## rock-salt magnesium oxide, Ti–N complex (Ti_Mg–N_O), charge +2, spin 1/2, about C2v symmetry, nucleus: Ti with 5 O at 1.98 to 2.01 Å and 1 N at 2.00 Å, part of the defect, 2.0 Å from the atom with the most spin
PBEsol on HSE06 geometries results
remark: not checked against measurements
quadrupole coupling eQVzz/h of ⁴⁷Ti: -15.4 MHz

## otherwise uncovered (11-20) surface of InN, reaction OH* → O* + H* (decomposition of an adsorbed fragment; the group's H moves to a surface N atom that is three or more bonds from its site, and its O atom bonds to a surface In atom that is two bonds from its site) at two bonded surface atoms (In-OH and N-H), A = 1.40 nm² per surface cell
transition-state theory on RPBE//r2SCAN+rVV10 results
remark: r2SCAN+rVV10 missed its lab check on barriers; the reference surface relaxed to a lower form
log10 of the rate constant of crossing the barrier in s⁻¹ (400 °C): 6.8
log10 of the rate constant of crossing the barrier in s⁻¹ (550 °C): 7.8
log10 of the rate constant of crossing the barrier in s⁻¹ (700 °C): 8.5

## monoclinic hafnium oxide, H–W complex (H_i–W_Hf), charge +1, spin 1, about C1 symmetry, nucleus: W with 7 O at 2.01 to 2.19 Å, part of the defect and with the most spin
HSE06 results
remark: transition-metal guests' couplings missed their lab check; much of the isotropic part may be the PAW potential's error; the PAW potential made test molecules' isotropic parts too large; the orbital term is left out, and may be large; the isotropic part lacks core polarization; in a test radical the isotropic part was over 25% off the all-electron value
principal ¹⁸³W hyperfine value (smallest in size): -159 MHz
principal ¹⁸³W hyperfine value (middle in size): -180 MHz
principal ¹⁸³W hyperfine value (largest in size): -200 MHz

## decomposition of surface-bound BH3 to surface-bound BH2 and H on Ru(0001) with 11.8 coadsorbed F atoms per nm², in-plane cell area 1.02 nm²
harmonic transition-state theory on optB88-vdW//rev-vdW-DF2 results
remark: the same calculation in rev-vdW-DF2 missed its lab check on clean surfaces' barriers; the barrier may be too high, as the path starts above the reactants' lowest state
log10 of the backward rate constant in s⁻¹ (300 °C, per site at unit coverages): 6.1